Simulation summary

Ti2S2TeSe, isolated sheet; r2SCAN meta-GGA (remark: doubtful: it includes the strain energy of another functional's geometry); enthalpy of mixing from the two-dimensional end members TiSSe and TiSTe of the same structure type 8.120 meV atom⁻¹